{"compound": "cyclic CH(O)CHCHCHCH adsorbed on the Ru(0001) surface", "method": "optB88-vdW//rev-vdW-DF2", "remark": "the same calculation in rev-vdW-DF2 missed its lab check", "formation energy w.r.t. H2O(g) + CH4(g) + H2(g) [eV]": 4.48}
{"compound": "a-InGaZnO4 (cooling rate 270 K/ps)", "system": "random atom, free of defects", "method": "r2SCAN ΔSCF", "remark": "not checked against measurements; a learned potential made the glass", "Zn 2p binding energy shift scatter (1σ, 16 sites) [eV]": 0.29}
{"compound": "loss of one N atom from adsorbed CH2N to the surface, forming CH2* and N*, on Al-terminated RuAl(100)", "method": "RPBE//rev-vdW-DF2", "remark": "not checked against measurements", "reaction energy with each species adsorbed separately [eV]": 0.27}
{"compound": "aqueous species Mg(H2O)6²⁺", "system": "six-coordinate octahedral, total spin 0", "method": "B3LYP-D4/C-PCM with 12 explicit outer waters", "mean bond length ⟨Mg–Ow⟩ [Å]": 2.101, "average number of hydrogen bonds donated to outer-sphere water molecules": 10.7, "average number of H-bonds accepted from outer-shell waters": 3.7}
{"compound": "all-amorphous HfO2-on-SiO2 stack", "system": "Si atom (bonded to 4 O at 1.58 to 1.63 Å; 3.4 Å from the defect's centre; 1.5 Å into the amorphous SiO2 from the interface) at Ti on Hf's site (charge 0; 0.4 Å into the amorphous HfO2 from the interface) in a stack", "method": "PBEsol ΔSCF on HSE06 geometries", "remark": "atoms' shifts narrowly missed their lab check; one small model of the interface; the frozen core made Si's shifts 12% too large in test molecules", "silicon 2p binding energy minus its average over the interior of the amorphous SiO2 lacking the defect [eV]": -0.44, "initial-state part of ΔEB(Si 2p) w.r.t. the mean EB of interior sites in amorphous SiO2 with the defect absent [eV]": -0.06, "Si 2p final-state shift, referenced to the mean peak position in the interior of the pristine amorphous SiO2 [eV]": -0.38}
{"compound": "COH adsorbed on Si-terminated tetragonal WSi2(112)", "method": "optB88-vdW//rev-vdW-DF2", "remark": "the same calculation in rev-vdW-DF2 missed its lab check", "formation energy w.r.t. CH4(g) + H2O(g) + H2(g) [eV]": 1.84}
{"compound": "slab model of the monoclinic ZrO2 (010) surface (P21/c, free-standing, 6 cation layers)", "system": "clean film held at -1.5% biaxial lattice strain", "method": "one-shot HSE06 on r2SCAN+rVV10 orbitals and geometries", "remark": "not checked against measurements; the k-mesh can miss a band edge", "χ (bulk CBM, two-surface average) [eV]": 3.53}
{"compound": "hydroxylated anatase TiO2 (001) facet with 4.7 singly coordinated OH groups per nm²", "system": "C atom (in C4H12N2Ti; bonded to 3 H and N; one of 4 alike) of the adsorbed product of the step O-H* + O-Ti(NMe2)3* → (O)2Ti(NMe2)2* + HNMe2 (earlier: Ti(NMe2)4 binds at O-H and loses NMe2 as HNMe2), surface coverage 0.78 nm⁻²", "method": "r2SCAN ΔSCF on r2SCAN+rVV10 geometries", "remark": "its lab check passed, but had no case like this; the real surface's full reconstruction is left out; the product may have lower forms", "C 1s core ionization energy (relative to the vacuum level of the surface with no adsorbate, calibrated using one experimental peak) [eV]": 290.96}
{"compound": "amorphous Al2O3 surface bearing 7.2 OH groups per nm²", "system": "reaction [CH3S]* + MoCl5 → Cl* + [CH3S]MoCl4 at a full inhibitor layer of methanethiol (bound by MeSH + OH* → CH3S* + H2O; 4.5 per nm²), less one molecule per cell,, A = 1.11 nm², P = 10 Pa", "method": "transition-state theory on rev-vdW-DF2//r2SCAN+rVV10", "remark": "not checked against measurements; an unconfirmed saddle; one patch of a glass that a learned potential made; the slab has a lower form; with estimated vibrations", "log10 of the site-normalised net rate (s⁻¹) at 250 °C, parallel reactions not considered": 4.1, "log10 of the site-normalised net rate (s⁻¹) at 400 °C, parallel reactions not considered": 4.1, "log10 of the site-normalised net rate (s⁻¹) at 550 °C, parallel reactions not considered": 3.8}
{"compound": "NH3* → NH2* + H* on Cp-precovered Rh(111) (1.9 Cp/nm²)", "system": "in-plane cell area 1.57 nm²", "method": "optB88-vdW//rev-vdW-DF2", "remark": "the same calculation in rev-vdW-DF2 missed its lab check on clean surfaces' barriers; the clean surface's cell may differ in width", "TS energy shift, covered minus clean surface, gas-referenced [eV]": 0.12}
{"compound": "half-monolayer (2×1) phase of O in triply coordinated sites on Mo(110)", "system": "C atom (bonded to 2 C and N) of intact adsorbed aniline, surface coverage 0.89 nm⁻²", "method": "r2SCAN on r2SCAN+rVV10 geometries", "net Bader charge of the carbon atom in the ground state [e]": 0.16, "Q_Bader of C (final state, incl. core-hole charge) [e]": -0.89, "extra electrons in the adsorbate's Bader volumes with the core hole relative to the ground state (overestimate of charge transfer)": 0.57}
{"compound": "180° domain wall on (10-10) in wurtzite-type GaN containing a N vacancy", "system": "IDB* zigzag wall, q = +3, 99 Å² of wall per defect, wall kept planar as it moves", "method": "LDA on r2SCAN+rVV10 geometries", "remark": "not checked against measurements; one structure has almost no gap; uncorrected for its images' field, which can attract the wall", "Eb (wall step through the defect, easier direction) [eV]": 2.304, "Ea for the wall step through the defect, harder direction [eV]": 3.033, "overall migration barrier of the domain wall past the defect in the easier direction [eV]": 3.939, "overall barrier to wall passage through the defect, higher-barrier direction [eV]": 3.943}
{"compound": "the aqueous equilibrium [CoF3(H2O)3]⁻ ⇌ [CoF3(OH)(H2O)2]²⁻ + H⁺", "method": "r2SCAN-D4/SMD//B3LYP-D4 with 12 explicit outer waters", "remark": "the same calculation in ωB97M-V/SMD missed its lab check; the method's mean absolute error on like measurements is 2.6 log units", "acidity constant pK_a at 25 °C": 14.3}
{"compound": "an adatom of Sn on free-standing monolayer 1T-SnS2", "method": "r2SCAN+rVV10 with spin–orbit coupling", "remark": "such values missed their lab check", "(2+/+) CTL above the VBM [eV]": 0.75, "(2+/+) CTL below the CBM [eV]": 1.21, "CTL (+2/+1) w.r.t. vacuum [eV]": -6.36}
{"compound": "amorphous SiO2 with 4.1 F per nm²", "system": "ligand transfer F* + SiCl2(CH3)2 → Cl* + SiFCl(CH3)2, which hands Cl to a top Si atom (originally bonded to 3 O and 1 F), 1.45 nm² cell", "method": "transition-state theory on ωB97M-V//r2SCAN+rVV10 with a CCSD(T) cluster correction", "remark": "r2SCAN+rVV10 missed its lab check on barriers; one patch of a glass that a learned potential made", "base-10 logarithm of the forward rate per unoccupied site in s⁻¹, from the gas at 1 Torr, 150 °C": -18.8, "base-10 logarithm of the forward rate per unoccupied site in s⁻¹, from the gas at 1 Torr, 250 °C": -15.2, "base-10 logarithm of the forward rate per unoccupied site in s⁻¹, from the gas at 1 Torr, 350 °C": -12.7, "log10 of the first-order rate constant in s⁻¹ for reaction of the adsorbed reactant at 150 °C": -13.2, "log10 of the first-order rate constant in s⁻¹ for reaction of the adsorbed reactant at 250 °C": -8.5, "log10 of the first-order rate constant in s⁻¹ for reaction of the adsorbed reactant at 350 °C": -5.3}
{"compound": "W replacing Ga near the interface of an amorphous SiO2 layer on amorphous InGaZnO4", "system": "6.1 Å deep in a-InGaZnO4, measured from interface 1", "method": "HISS", "remark": "one site in one model; the glass itself may hold the carrier; includes a wider rearrangement of the stack; an unsure charge correction; the same calculation in HSE06 missed its lab check", "thermodynamic transition level ε(+3/+2) relative to the valence band maximum of amorphous InGaZnO4 [eV]": 3.05}
{"compound": "GB diffusion of Au in the Σ5 (310)[001] symmetric tilt GB of fcc Cu", "method": "PBEsol", "remark": "the same calculation in r2SCAN missed its lab check", "sum of migration energy along [001] and any defect formation energy [eV]": 1.48, "sum of migration energy along [1-30] and any defect formation energy [eV]": 1.64, "activation energy in the easiest direction minus the bulk value [eV]": -0.45, "Qgb − Qv + E_seg (minimum over directions, E_seg < 0 for segregation) [eV]": -1.13}
{"compound": "unimolecular decomposition of SnClI(g) to SnI(g) and Cl(g)", "method": "CCSD(T)//ωB97X-D3(BJ)", "remark": "not checked against measurements", "bond dissociation energy at 0 K [eV]": 3.78}
{"compound": "non-crystalline In-Zn oxide of metal composition In:Zn = 1:1", "system": "O atom (bonded to 2 In and 1 Zn; 3.63 Å from the defect) at an O vacancy holding one H (charge -1; as H on metal; the missing O was bonded to 2 In and 1 Zn; nearest metals In at 1.9 Å, Zn at 2.1 Å, In at 2.2 Å, In at 3.2 Å and Zn at 3.6 Å)", "method": "LAK on r2SCAN geometries", "remark": "such values missed their lab check; a learned potential made the glass; the structure isn't a minimum in HSE06; it may ionize in a larger cell; metals trap two of the electrons, and in HSE06 such forms are almost never as stable as charge +1", "NQCC C_Q for ¹⁷O [MHz]": -3.66}
{"compound": "the gas-phase ion-pair formation e⁻ + CrO2Cl(NH2) → CrO2Cl⁻ + NH2⁺ + e⁻", "method": "ωB97M-V//ωB97X-D3(BJ)", "remark": "not checked against measurements; unsure, as CCSD(T) disagrees; the double hybrid and the other functionals disagree", "minimum energy thermochemically required for the reaction at 0 K [eV]": 10.19}
{"compound": "the reaction SiF3N(CH3)2* → SiF2N(CH3)2* + F* on Si-terminated IrSi(011) (axes b < a < c)", "method": "harmonic transition-state theory on rev-vdW-DF2", "remark": "this method missed its lab check on barriers; the saddle is mainly another motion than the bond's breaking", "log10 of the forward rate coefficient in s⁻¹ at 200 °C": 10.5, "log10 of the forward rate coefficient in s⁻¹ at 300 °C": 10.7, "log10 of the forward rate coefficient in s⁻¹ at 400 °C": 10.9, "300 °C reverse rate constant per site at unit coverages, log10(k/s⁻¹)": -3.1, "log10 of the reactive sticking coefficient at 300 °C": -0.1}
{"compound": "transition state of the gas-phase protolysis Ir(MeCp)(cod) + CH3OH → Ir(CH3O)(cod) + MeCpH", "system": "singlet path; MeCpH: 1-methylcyclopentadiene, cod: 1,5-cyclooctadiene", "method": "ωB97X-D3(BJ)", "abs(ν_imag) [1/cm]": 781, "net Hirshfeld charge on the first reactant moiety [e]": 0.06}
{"compound": "one Ru atom on free-standing graphene with a six-atom hole (one ring) whose 6 rim atoms each carry one H", "method": "RPBE on r2SCAN+rVV10 geometries", "remark": "not checked against measurements; a lower path may be missing; an electronic state is unsure; a trap on the path costs more to leave", "cross-layer diffusion barrier starting at the landing site [eV]": 0.94}
{"compound": "process e⁻ + Y(OH)3 → Y(OH)2⁻ + OH (DEA, gas phase)", "method": "ωB97M-V//ωB97X-D3(BJ)", "remark": "not checked against measurements", "minimum energy thermochemically required for the reaction at 0 K [eV]": 4.60}
{"compound": "a-Si3N4 with an areal density of 4.3 per nm² for NH2 and 4.3 per nm² for NH", "system": "reaction N-H* + HfI4 → N-HfI3* + HI, A = 1.16 nm² per cell", "method": "HSE06-D3(BJ)//r2SCAN+rVV10", "remark": "r2SCAN+rVV10 missed its lab check on barriers; its edge-sharing tetrahedra may be unusually reactive; one patch of a glass that a learned potential made; the slab has a lower form", "transition-state level, with the zero of energy at the separated reactants [eV]": -1.82}
{"compound": "In-Ga-Zn oxide (amorphous, 1:1:4 metal atomic ratio)", "system": "O atom (neighbours Ga at 1.83 Å (which has 5 O), Zn at 1.95 Å (4 O), In at 2.06 Å (6 O)), sample 3, generated by quenching, no defect introduced, smeared by 1 eV, energy axis anchored to the peak position measured for ZnO", "method": "r2SCAN with half a core hole", "remark": "such values missed their lab check; a learned potential made the glass", "O K-edge onset energy (σ = 0.25 Mb) [eV]": 532.09, "O K-edge absorption centroid position in the 528–548 eV window [eV]": 539.24, "energy of the 1st of 3 peaks in the oxygen K-edge X-ray absorption spectrum [eV]": 534.1, "hν at the 2nd of 3 O K-edge absorption maxima [eV]": 540.6, "E_peak (O K-edge absorption, peak 3 of 3) [eV]": 545.1}
{"compound": "Si", "space_group": "Fd-3m", "system": "slip by 1/2[1-10] on (110)", "method": "HSE06 on r2SCAN geometries", "remark": "not checked against measurements", "unstable stacking-fault energy, relaxed only along the normal [mJ/m²]": 2200}
{"compound": "In-Ga-Zn oxide (amorphous, 4:2:3 metal atomic ratio)", "system": "Ga atom (bonded to 4 O at 1.82 to 1.85 Å), pristine structure from quench run 1", "method": "r2SCAN with semicore states", "remark": "such values missed their lab check; a learned potential made the glass", "⁷¹Ga quadrupole coupling constant (C_Q) [MHz]": -8.2}
{"compound": "one Li atom on free-standing monolayer 1H-MoTe2 with O in place of one Te of the upper face", "method": "HSE06+rVV10 on r2SCAN+rVV10 geometries", "remark": "not checked against measurements", "top-to-bottom penetration barrier (Eb) from the as-landed adsorbed state [eV]": 2.71, "energy barrier for penetration through the sheet from below, measured from the landing site [eV]": 2.07}
{"compound": "gas-phase reaction Ga(iPrCp)3 → Ga(iPrCp)2 + iPrCp", "method": "ωB97M(2)//PBE0-D3(BJ)", "remark": "not checked against measurements; a species has a lower, rearranged form", "bond dissociation enthalpy at 298 K [kJ/mol]": 267.7}
{"compound": "an isolated pair of neutral Y atoms", "system": "lowest electronic state found, classical scattering by the repulsive part of the potential, by centre-of-mass energy", "method": "scalar-relativistic PBE0", "remark": "not checked against measurements", "transport cross section at 100 eV [Å²]": 5.02, "transport cross section at 300 eV [Å²]": 3.12, "transport cross section at 1000 eV [Å²]": 1.64, "transport cross section at 3000 eV [Å²]": 0.849}
{"compound": "interstitial oxygen in amorphous indium gallium zinc oxide (In:Ga:Zn = 2:3:1)", "system": "site where the 0 charge state forms a peroxide anion, each O coordinated to two In, at 2.11 and 2.17 Å for one O and 2.12 and 2.12 Å for the other", "method": "HSE06 (relaxed in HSE06)", "remark": "a learned potential made the glass; not checked against measurements, and a related check on crystals missed; the RPA puts such levels lower in energy; one site in one model", "(0/2-) CTL below the CBM [eV]": 1.35}